- W2AlC (P63/mmc): DFT-r2SCAN crystallographic density D_x 12.81 g/cc, mean NN distance 2.289 Å, a-axis lattice constant 2.980 Å, length of lattice vector c 13.71 Å, avg. NN distance at the W site (3 neighbors) 2.128 Å
- RuCo2NiSi8 (Cmmm): DFT-PBEsol cell volume per atom 13 Å3/atom
- BaAl2 (Fd-3m): rev-vdW-DF2 electronic DOS in a window of about ±0.2 eV centered on the Fermi energy 0.573 states/eV per atom, G_H 30.37 GPa, E_Hill 73.65 GPa, elastic tensor component C11 82.05 GPa, elastic tensor component C12 23.01 GPa, elastic tensor component C44 30.95 GPa
- TiTa (Cmmm): DFT-PBE lowest Γ-point phonon frequency excluding acoustic modes (imaginary reported as negative) -31.72 cm-1
- GaAlN2 (P3m1), +1% biaxial strain in the (0001) plane: GLLB-SC computed minimum direct band gap 3.656 eV
- WMoS2Te2 (Cm): rev-vdW-DF2 m_e* 0.55 m₀
- ZrAgTeSe (R3m), at 8 GPa: DFT-PBE electronic DOS in a window of about ±0.2 eV centered on the Fermi energy 0.568 states/eV per atom, ⟨v_F⟩ 4.445 10⁵ m/s
- TiPtSi (Pnma), +1.2% biaxial strain in the (100) plane: DFT-r2SCAN cell volume per atom 15 Å3/atom
- Co3Cu4Pt (P3m1), +2.4% biaxial strain in the (0001) plane: EAM (force field) cell volume per atom 12 Å3/atom
- AgCu2Sn (P-6m2), +1.6% biaxial strain in the (0001) plane, other dimensions held: DFT-PBEsol electronic DOS in a window of about ±0.2 eV centered on the Fermi energy 0.416 states/eV per atom, ⟨v_F⟩ 9.305 10⁵ m/s, strain energy 5.474 meV per atom, ⟨σ_∥⟩ (tension positive) 3.121 GPa
- Au2PbP2 (Cmcm): DFT-PBE (remark: without LO-TO splitting) ω_max(Γ) 497 cm-1
- Hf4Zr2CP5 (Cm): DFT-PBE cell volume per atom 17 Å3/atom